## PdNiSi (P31m), neutral Pd-on-Ni antisite, 27-atom cell
GGA-PBE results
average outward displacement of the defect's nearest neighbors: 0.068 Å
largest host-atom relaxation distance: 0.081 Å